{"formula": "TiSi2", "sg": "Cmcm", "case": "interstitial C diffusion, highest TS for [001] diffusion, C coordination: 3 Si + 1 Ti", "xc": "r2SCAN meta-GGA", "C Bader charge [e]": -2.42, "Bader atomic volume of carbon [Å3]": 13.3}
{"formula": "fully NH-covered TiN(111), with NH on the N sites that continue the bulk lattice", "case": "C atom (in C2H6Al; bonded to 3 H and Al; one of 2 alike) of the adsorbed product of the step N-H* + AlMe3 → N-AlMe2* + CH4, adsorbed at an areal density of 1.08/nm²", "xc": "r2SCAN on r2SCAN+rVV10 geometries", "remark": "an idealized termination; the product may have lower forms", "Bader effective charge of carbon in the ground state [e]": -0.65, "initial-state ΔBE(C 1s) range across like atoms (max − min) [eV]": 0.09}
{"formula": "(0001) surface of β-Si3N4 with OH and NH coverages of 6.0 and 6.0 nm⁻²", "case": "C atom (in C12H33N4Zr; bonded to 2 H, N and C; C-N 1.45 Å, C-C 1.52 Å; one of 3 alike) of reacted Zr(NEtMe)4 (turned into C12H33N4Zr (with H from the slab, on O)), adsorbed at an areal density of 0.67/nm²", "xc": "r2SCAN on r2SCAN+rVV10 geometries", "remark": "the surface is metastable, as it has a lower form; other products may be lower", "Bader effective charge of carbon in the ground state [e]": 0.46, "C Bader charge (core-hole state, incl. hole charge) [e]": -0.72, "screening electrons gained by the adsorbate with the core hole (Bader count, which overstates charge transfer)": 0.07, "initial-state ΔBE(C 1s) range across like atoms (max − min) [eV]": 0.19}
{"formula": "bare (0001)-oriented slab of hexagonal La2O3", "case": "C atom (bonded to H and 2 C; one of 3 alike) of intact adsorbed aniline, adsorbed at an areal density of 0.83/nm²", "xc": "r2SCAN on r2SCAN+rVV10 geometries", "remark": "a little less sure, as it converged slowly", "C Bader charge (core-hole state, incl. hole charge) [e]": -1.25, "screening electrons gained by the adsorbate with the core hole (Bader count, which overstates charge transfer)": 0.14}
{"formula": "clean (111) surface of iridium", "case": "C atom (in C8H20N2Si; bonded to 2 H, N and C; one of 4 alike) of reacted SiH2(NEt2)2 (split into C8H20N2Si (on Ir) and 2 × H (on Ir)), adsorbed at an areal density of 0.63/nm²", "xc": "r2SCAN on r2SCAN+rVV10 geometries", "remark": "other products may be lower", "Bader effective charge of carbon in the ground state [e]": 0.41, "initial-state ΔBE(C 1s) range across like atoms (max − min) [eV]": 0.27}
{"formula": "clean Ge(100)-p(2×2) surface with asymmetric dimers", "case": "C atom (in C2H6N; bonded to 3 H and N; one of 2 alike) of the adsorbed product of the step Sn(NMe2)4 → Sn(NMe2)3* + NMe2*, adsorbed at an areal density of 0.78/nm²", "xc": "r2SCAN on r2SCAN+rVV10 geometries", "remark": "the product may have lower forms", "Bader effective charge of carbon in the ground state [e]": 0.42, "C Bader charge (core-hole state, incl. hole charge) [e]": -0.75, "screening electrons gained by the adsorbate with the core hole (Bader count, which overstates charge transfer)": 0.18}
{"formula": "NiSi2", "sg": "Fm-3m", "case": "C trapped at a vacancy of Si, C next to 4 Si, one Ni atom moved from its own site to a site of Si", "xc": "r2SCAN meta-GGA", "C Bader charge [e]": -2.52, "Bader atomic volume of carbon [Å3]": 14.6}
{"formula": "Ti2AlN", "sg": "P63/mmc", "case": "interstitial C atom, energetically preferred kick-out site, C on the N site with the N atom pushed off-lattice, C coordinated by 6 Ti", "xc": "r2SCAN meta-GGA", "C Bader charge [e]": -2.02, "Bader atomic volume of carbon [Å3]": 12.6}
{"formula": "clean (0001) surface of ruthenium", "case": "C atom (bonded to 3 H and C; one of 3 alike) of intact adsorbed tBuOH, adsorbed at an areal density of 0.99/nm²", "xc": "r2SCAN on r2SCAN+rVV10 geometries", "Bader effective charge of carbon in the ground state [e]": -0.01, "C Bader charge (core-hole state, incl. hole charge) [e]": -1.11, "screening electrons gained by the adsorbate with the core hole (Bader count, which overstates charge transfer)": 0.35, "initial-state ΔBE(C 1s) range across like atoms (max − min) [eV]": 0.11}
{"formula": "α-cristobalite SiO2(101) surface with 4.9 single silanol groups per nm²", "case": "C atom (in C3H8O2V; bonded to 3 H and C; one of 2 alike) of the adsorbed product of the step O-VO(OiPr)2* → O-VHO(OiPr)* + Me2C=O (earlier: VO(OiPr)3 binds at O-H and loses OiPr as iPrOH), adsorbed at an areal density of 0.61/nm²", "xc": "r2SCAN on r2SCAN+rVV10 geometries", "remark": "the product may have lower forms", "Bader effective charge of carbon in the ground state [e]": 0.01, "C Bader charge (core-hole state, incl. hole charge) [e]": -1.11, "screening electrons gained by the adsorbate with the core hole (Bader count, which overstates charge transfer)": 0.09, "initial-state ΔBE(C 1s) range across like atoms (max − min) [eV]": 0.08}
{"formula": "clean (111) surface of aluminum", "case": "C atom (bonded to H and 2 C; one of 2 alike) of intact adsorbed CoCp(CO)2, adsorbed at an areal density of 0.91/nm²", "xc": "r2SCAN on r2SCAN+rVV10 geometries", "remark": "partly dissociated, with a bond stretched by over 18%", "Bader effective charge of carbon in the ground state [e]": -0.10, "C Bader charge (core-hole state, incl. hole charge) [e]": -1.24, "screening electrons gained by the adsorbate with the core hole (Bader count, which overstates charge transfer)": 0.66, "initial-state ΔBE(C 1s) range across like atoms (max − min) [eV]": 0.22}
{"formula": "hydroxylated (-111) face of monoclinic-phase ZrO2 bearing 4.5 bridging OH groups per square nanometer", "case": "C atom (bonded to 2 H and 2 C; one of 2 alike) of intact adsorbed BuOH, adsorbed at an areal density of 0.75/nm²", "xc": "r2SCAN on r2SCAN+rVV10 geometries", "remark": "a bond of the surface opens", "Bader effective charge of carbon in the ground state [e]": 0.07, "C Bader charge (core-hole state, incl. hole charge) [e]": -1.05, "screening electrons gained by the adsorbate with the core hole (Bader count, which overstates charge transfer)": 0.11}
{"formula": "Al2O3(0001) (α phase, clean surface)", "case": "C atom (bonded to 2 H and 2 F) of intact adsorbed CH2F2, adsorbed at an areal density of 0.73/nm²", "xc": "r2SCAN on r2SCAN+rVV10 geometries", "Bader effective charge of carbon in the ground state [e]": 1.04}
{"formula": "NbN", "sg": "P-6m2", "case": "one C atom captured by the Nb monovacancy, C with 1 N in its coordination shell, host N pushed out of the lattice sites", "xc": "r2SCAN meta-GGA", "C Bader charge [e]": -0.41, "Bader atomic volume of carbon [Å3]": 7.7}
{"formula": "pristine InP(110)", "case": "C atom (bonded to H, O and 2 C) of intact adsorbed iPrOH, adsorbed at an areal density of 0.68/nm²", "xc": "r2SCAN on r2SCAN+rVV10 geometries", "Bader effective charge of carbon in the ground state [e]": 0.47, "C Bader charge (core-hole state, incl. hole charge) [e]": -0.61, "screening electrons gained by the adsorbate with the core hole (Bader count, which overstates charge transfer)": 0.15}
{"formula": "amorphous Ta2O5 with 4.7 OH groups/nm²", "case": "C atom (bonded to 3 H and Si; one of 3 alike) of intact adsorbed SiMe3(NMe2), adsorbed at an areal density of 0.79/nm²", "xc": "r2SCAN on r2SCAN+rVV10 geometries", "remark": "one small patch, and a learned potential made the glass; the surface is metastable, as it has a lower form; at best metastable, as a reacted form is lower", "Bader effective charge of carbon in the ground state [e]": -0.69, "C Bader charge (core-hole state, incl. hole charge) [e]": -1.38, "screening electrons gained by the adsorbate with the core hole (Bader count, which overstates charge transfer)": 0.10, "initial-state ΔBE(C 1s) range across like atoms (max − min) [eV]": 0.31}
{"formula": "NiSi", "sg": "Pnma", "case": "interstitial C diffusion, highest TS for [100] diffusion, C coordination: 2 Ni + 4 Si", "xc": "r2SCAN meta-GGA", "C Bader charge [e]": -2.00, "Bader atomic volume of carbon [Å3]": 11.4}
{"formula": "4H-SiC", "case": "Be substitutional on Si neighboring an O substitutional on C, 4H structure, charge state 0, at the carbon site coordinated by 4 Si at 1.88 to 1.90 Å and the silicon site coordinated by 4 C at 1.88 to 1.89 Å", "xc": "r2SCAN meta-GGA", "Bader charge of one C atom 2.3 Å from the defect center [e]": -2.78, "⟨q_Bader⟩ over 2 C atoms at 2.4 Å from the defect centre [e]": -2.78, "⟨q_Bader⟩ over 3 Si atoms at 2.5 Å from the defect centre [e]": 2.79, "Bader charge of one C atom 3.2 Å from the defect center [e]": -2.72, "⟨q_Bader⟩ over 2 C atoms at 3.7 Å from the defect centre [e]": -2.74, "⟨q_Bader⟩ over 3 Si atoms at 3.8 Å from the defect centre [e]": 2.73}
{"formula": "hydroxylated (001) surface of anatase TiO2 with 4.7 terminal OH groups per nm²", "case": "C atom (in C2H3O2; bonded to 3 H and C) of the adsorbed product of the step OH* + AcOH → OAc* + H2O, adsorbed at an areal density of 0.78/nm²", "xc": "r2SCAN on r2SCAN+rVV10 geometries", "remark": "the real surface's full reconstruction is left out; the product may have lower forms", "Bader effective charge of carbon in the ground state [e]": -0.05, "C Bader charge (core-hole state, incl. hole charge) [e]": -1.09, "screening electrons gained by the adsorbate with the core hole (Bader count, which overstates charge transfer)": 0.16}
{"formula": "clean (0001) surface of cobalt", "case": "C atom (in C2H5N; bonded to 3 H and N) of the adsorbed product of the step NMe2* → MeN=CH2* + H* (earlier: NMe2 is adsorbed alone), adsorbed at an areal density of 1.19/nm²", "xc": "r2SCAN on r2SCAN+rVV10 geometries", "remark": "the product may have lower forms", "Bader effective charge of carbon in the ground state [e]": 0.38, "C Bader charge (core-hole state, incl. hole charge) [e]": -0.77, "screening electrons gained by the adsorbate with the core hole (Bader count, which overstates charge transfer)": 0.58}